{"formula": "hydroxylated rutile SnO2 (110) surface with terminal and bridging OH densities of 4.7 and 4.7 nm⁻² respectively", "case": "reaction OH* + phenol → OPh* + H2O (surface group's replacement), 1.29 nm² supercell", "xc": "r2SCAN+rVV10", "remark": "sensitive to the slab's thickness", "Bader charge of the reacting Sn atom at the transition state [e]": 2.55, "Bader charge of the reacting H atom at the transition state [e]": 0.65}